Calculations on an O atom (bonded to 2 In and 1 Zn at 1.91 to 2.07 Å) in amorphous InGaZnO4 of low density (4.75 g/cm³) (defect-free, quenched sample 4) with r2SCAN with semicore states (remark: such values missed their lab check; a learned potential made the glass; the sign means little, as η is near 1) yield a nuclear quadrupole coupling constant C_Q of ¹⁷O of 5.58 MHz.